Simulation summary

## trigonal YAgGa$_2$Al$_2$ in #164
r2SCAN results
size of the Ga NMR quadrupolar coupling C$_Q$: 31.5 MHz
highest Ga NQR frequency: 15.8 MHz
principal EFG component V$_{zz}$ at the Al site: 1.81 ×10²¹ V/m²
quadrupole asymmetry parameter for aluminum: 0.00
size of the Al NMR quadrupolar coupling C$_Q$: 6.42 MHz
highest Al NQR frequency: 1.93 MHz

## monoclinic NdSmBr$_3$ in #12
r²SCAN+rVV10 results
remark: 4f levels left out
distance to the convex hull: 0.0 meV atom⁻¹
volumetric mass density: 5.66 g/cc

## hexagonal Al$_2$(SeO$_3$)$_3$ (aluminium selenite) in #176
r2SCAN results
principal EFG component V$_{zz}$ at the Al site: 0.165 ×10²¹ V/m²
quadrupole asymmetry parameter for aluminum: 0.00
size of the Al NMR quadrupolar coupling C$_Q$: 0.586 MHz
highest Al NQR frequency: 0.176 MHz
principal EFG component V$_{zz}$ at the Se site: -38.6 ×10²¹ V/m²
quadrupole asymmetry parameter for selenium: 0.04

## monoclinic BaCaCuS$_3$ in #12
r2SCAN results
E$_f$: -1.66 eV atom⁻¹

## NpO2I in P21/m
r²SCAN+rVV10 results
shortest Np–O bond length: 2.03 Å
shortest Np–I bond length: 3.15 Å

## Zr2NiOsBi2 in I-42d
r2SCAN results
shortest Ni–Bi bond length: 2.71 Å
shortest Zr–Os bond length: 2.74 Å

## CaAsI in P21/m
r²SCAN+rVV10 results
solar absorptance at zero transmittance: 67 %
T$_{vis}$ of a 10 nm film: 46 %
width of the hyperbolic region: 0.00 eV
average interband dielectric loss factor ε″ over the 800–2500 nm band: 7.8

## triclinic Au$_5$In$_4$Al in #1
r2SCAN results
V/N: 21.1 Å^3/atom

## tetragonal FePd$_5$As in #123
r2SCAN results
V/N: 15.3 Å^3/atom

## orthorhombic HfZr$_2$RhAu$_2$Al$_3$ in #38
r2SCAN results
reflectance dip wavelength: 520 nm
reflectivity at the bottom of the spectral dip: 47 %

## monoclinic Cs$_2$PaS$_3$ in #12
r²SCAN+rVV10 results
E$_f$: -1.75 eV atom⁻¹

## hexagonal La$_3$NiIr$_2$Zn$_3$ in #189
r2SCAN results
5d-projected electron count per La site in the occupied bands: 2.5
occupied La 5d band centre relative to E$_F$: -2.67 eV
4f-projected electron count per La site in the occupied bands: 0.2
occupied La 4f band centre relative to E$_F$: -1.92 eV
3d-projected electron count per Ni site in the occupied bands: 9.0
occupied Ni 3d band centre relative to E$_F$: -1.61 eV

## rhombohedral Zn$_7$Ga$_6$ in #166
r2SCAN results
worst-axis resistivity scaling figure of merit ρ$_0$ × λ: 11.7 ×10⁻¹⁶ Ω m²

## orthorhombic HfNb$_2$Mn in #71
r2SCAN results
remark: metallic, and in good metals electrons carry most of the heat
B/G: 2.71
longitudinal sound velocity: 4.98 km s⁻¹
shear wave velocity: 2.48 km s⁻¹
average speed of sound: 2.78 km s⁻¹
characteristic Debye temperature Θ: 322 K
κ$_{ph}$,min: 0.84 W/m-K

## Sr2HfVO6 in C2/m
r²SCAN+U results
single-crystal elastic constant C11: 344 GPa
single-crystal elastic constant C12: 115 GPa
single-crystal elastic constant C13: 79.8 GPa
single-crystal elastic constant C22: 339 GPa
single-crystal elastic constant C23: 99.2 GPa
single-crystal elastic constant C33: 300 GPa

## cubic SrLaAuIn in #216
r2SCAN results
5d-projected electron count per La site in the occupied bands: 2.3
occupied La 5d band centre relative to E$_F$: -1.91 eV
4f-projected electron count per La site in the occupied bands: 0.1
occupied La 4f band centre relative to E$_F$: -1.27 eV
5d-projected electron count per Au site in the occupied bands: 9.7
occupied Au 5d band centre relative to E$_F$: -4.24 eV